First-principles data

formula & symmetry & method & remark & net spin moment [μ_B/atom] \\
\hline
Ni3Sr6NaO12 & C2, no. 5 & r2SCAN+U & - & 0.1 \\
AlGaLi2Te4 & I-4, no. 82 & r2SCAN+rVV10 & - & 0.0 \\
CuNiF8 & P2/c & r²SCAN & - & 0.0 \\
Ti2Ge2O5 & P21, no. 4 & r2SCAN+U & the magnetic order is undecided & 0.0 \\